DFT results

| crystal | space group | case | theory | remark | average rate of phonon scattering by defects at 2 THz [ns⁻¹] | average rate of phonon scattering by defects at 3 THz [ns⁻¹] | average rate of phonon scattering by defects at 4 THz [ns⁻¹] | average rate of phonon scattering by defects at 6 THz [ns⁻¹] | average rate of phonon scattering by defects at 8 THz [ns⁻¹] | average rate of phonon scattering by defects at 12 THz [ns⁻¹] |
|---|---|---|---|---|---|---|---|---|---|---|
| 3C-SiC | #216 | point defect N_C, q = +1, n_def = 1 × 10²⁰ cm⁻³, no scattering by free carriers | r2SCAN + T-matrix and Boltzmann transport | this method missed its lab check on dopants that give free carriers; the defect's scattering is probably a little low; the change in the bonds probably reaches beyond the atoms calculated | 0.0016 | 0.0092 | 0.034 | 0.28 | 1.6 | 11 |